When triclinic (C4H4N2)(C4H4O4) (P-1) is calculated with r2SCAN + SOC, the spin-splitting energy ΔE (VB) is 0.00 meV, the valence-band spin-splitting strength α_v is 0.00 eV Å, the conduction-band spin splitting is 0.00 meV and the spin-splitting coefficient α_CB is 0.00 eV Å.
We ran r2SCAN + SOC on RbAgPb2Br6 (R3) and found that its spin-splitting energy ΔE (VB) is 21 meV, its valence-band spin-splitting strength α_v is 0.32 eV Å, its conduction-band spin splitting is 310 meV and its spin-splitting coefficient α_CB is 1.6 eV Å.
We ran r2SCAN + SOC on monoclinic Rb4AgAuSb2 (C2/m) and found that its spin-splitting energy ΔE (VB) is 0.00 meV, its valence-band spin-splitting strength α_v is 0.00 eV Å, its conduction-band spin splitting is 0.00 meV and its spin-splitting coefficient α_CB is 0.00 eV Å.
We ran r2SCAN + SOC on K2LiVSe4 (Fddd) and found that its spin-splitting energy ΔE (VB) is 0.00 meV, its valence-band spin-splitting strength α_v is 0.00 eV Å, its conduction-band spin splitting is 0.00 meV and its spin-splitting coefficient α_CB is 0.00 eV Å.